Calculated properties

Compound & System & Theory & Remark & Nuclear quadrupole coupling constant C_Q of ⁷¹Ga [MHz] \\
\hline
amorphous GaZnO_x (Ga/Zn = 2/1) & Ga atom (bonded to 4 O at 1.82 to 1.91 Å) (the higher in coupling of 2 such), defect-free, quenched sample 8 & r2SCAN with semicore states & such values missed their lab check; a learned potential made the glass & 20.0 \\
amorphous In-Ga oxide (In:Ga = 1:5) & Ga atom (bonded to 4 O at 1.84 to 1.87 Å), defect-free, quenched sample 6 & r2SCAN with semicore states & such values missed their lab check; a learned potential made the glass & -18.8 \\